{"formula": "GaYO3", "sg": "R-3", "case": "ordered R-3 structure with 43% unlike-atom pairs", "xc": "PBE0", "remark": "doubtful: it includes the strain energy of another functional's geometry", "configurational energy relative to the ordered R32 structure containing 71% unlike pairs [meV atom⁻¹]": 40.48}